r2SCAN on HSE06 geometries predicts that B on N's site next to C on N's site in h-BN in P63/mmc (at the measured lattice, charge 0, spin 1/2, about C1 symmetry, nucleus: B with 2 N at 1.43 to 1.45 Å and 1 C at 1.54 Å, 2.56 Å from the atom with the most spin) has a ¹¹B nuclear quadrupole coupling eQV_zz/h of 3.97 MHz and a Voronoi spin population of the atom of 0.025 electrons.